Q: What does r2SCAN (on a learned potential's structures, which DFT didn't relax again where its forces were small, with any size correction from that potential's own relaxations) give for β-magnesium orthosilicate (ion: Na, by: interstitial, directions: 1) (remark: here with no correction for the supercell's size)?
A: The E_m (Na_i, lowest-barrier path) is 2.297 eV.